Computed values

According to GFN1-xTB (tight binding), In2Al3GaP6 (space group Cm, #8) has a mixing energy relative to InGa2P3 and InAl2P3 in the C2/m structure of -41.83 meV atom⁻¹.